{"compound": "Al_In-F complex near the a-HfO2/a-In2O3 interface", "system": "d_int = 0.3 Å (in a-In2O3, from interface #1)", "method": "HSE06", "remark": "one site in one model; the glass itself may hold the carrier; the passivant doesn't stay bonded at the defect; its depth differs with its charge; this method missed its lab check", "E(0/-1) − E_V, with E_V of amorphous In2O3 [eV]": 0.99}